DD-PBE0 on HSE06 geometries predicts that a substitutional vanadium impurity at the silicon site neighboring a substitutional sulfur impurity at the carbon site in 4H-CSi (4H polytype, charge +1, spin 1, on the quasi-cubic site of C and the quasi-cubic site of Si, about C3v symmetry, nucleus: V with 4 C at 1.98 to 2.48 Å and 1 S at 2.31 Å, part of the defect and with the most spin) (remark: not checked against measurements) has a quadrupole coupling eQVzz/h of ⁵¹V of -2.26 MHz.